DFT results

rhombohedral thallium molybdenum selenide TlMo$_6$Se$_8$ (R$\bar{3}$, #148), geometry optimized at the r²SCAN level / DFT (PBEsol) / ballistic conductance per unit area across the (0001) plane: 0.181 ×10¹⁵ S/m² / ballistic conductance per unit area across the (10$\bar{1}$0) plane: 0.165 ×10¹⁵ S/m² / ballistic conductance per unit area across the (11$\bar{2}$0) plane: 0.164 ×10¹⁵ S/m² / ballistic conductance per unit area across the (10$\bar{1}$1) plane: 0.164 ×10¹⁵ S/m²
rock-salt LaTe (Fm-3m), r2SCAN structure / r2SCAN meta-GGA (remark: without dispersion, so weakly bound layers or chains may lie too far apart) / ballistic conductance per unit area across the (001) plane: 0.500 ×10¹⁵ S/m² / ballistic conductance per unit area across the (110) plane: 0.538 ×10¹⁵ S/m² / ballistic conductance per unit area across the (111) plane: 0.553 ×10¹⁵ S/m²
orthorhombic yttrium osmium boride YOsB$_2$ (Pnma, #62), r2SCAN-relaxed structure, b < a < c / r2SCAN with spin–orbit coupling / ballistic conductance per unit area across the (111) plane: 0.152 ×10¹⁵ S/m²
hcp rhenium (P6$_3$/mmc, #194) / TASK (remark: not checked against measurements; the lattice has imaginary phonons at 295 K in one or more functionals) / ballistic conductance per unit area across the (0001) plane: 1.51 ×10¹⁵ S/m² / ballistic conductance per unit area across the (10$\bar{1}$0) plane: 1.11 ×10¹⁵ S/m² / ballistic conductance per unit area across the (11$\bar{2}$0) plane: 1.11 ×10¹⁵ S/m² / ballistic conductance per unit area across the (10$\bar{1}$1) plane: 1.21 ×10¹⁵ S/m² / average Sharvin conductance per unit area over all plane orientations: 1.24 ×10¹⁵ S/m²
orthorhombic yttrium nickel germanide YNiGe (Pnma, #62), r2SCAN-relaxed structure, b < a < c / r2SCAN with spin–orbit coupling / ballistic conductance per unit area across the (111) plane: 0.518 ×10¹⁵ S/m²
rocksalt tantalum monocarbide (Fm$\bar{3}$m, #225) / HSE06 hybrid DFT (remark: not checked against measurements) / ballistic conductance per unit area across the (001) plane: 0.941 ×10¹⁵ S/m² / ballistic conductance per unit area across the (110) plane: 1.07 ×10¹⁵ S/m² / ballistic conductance per unit area across the (111) plane: 1.14 ×10¹⁵ S/m² / average Sharvin conductance per unit area over all plane orientations: 1.07 ×10¹⁵ S/m²
LuPdIn (P-62m) / r2SCAN with spin–orbit coupling (remark: not checked against measurements) / ballistic conductance per unit area across the (0001) plane: 0.617 ×10¹⁵ S/m² / ballistic conductance per unit area across the (10$\bar{1}$0) plane: 0.335 ×10¹⁵ S/m² / ballistic conductance per unit area across the (11$\bar{2}$0) plane: 0.343 ×10¹⁵ S/m² / ballistic conductance per unit area across the (10$\bar{1}$1) plane: 0.602 ×10¹⁵ S/m² / average Sharvin conductance per unit area over all plane orientations: 0.479 ×10¹⁵ S/m²
orthorhombic scandium rhenium carbide Sc$_5$Re$_2$C$_7$ (Cmmm, #65), crystal structure from r2SCAN, cell edges c, a, b in order of increasing length / r2SCAN meta-GGA / ballistic conductance per unit area across the (001) plane: 0.266 ×10¹⁵ S/m² / ballistic conductance per unit area across the (100) plane: 0.362 ×10¹⁵ S/m² / ballistic conductance per unit area across the (010) plane: 0.0873 ×10¹⁵ S/m² / ballistic conductance per unit area across the (110) plane: 0.319 ×10¹⁵ S/m² / ballistic conductance per unit area across the (101) plane: 0.297 ×10¹⁵ S/m² / ballistic conductance per unit area across the (011) plane: 0.262 ×10¹⁵ S/m²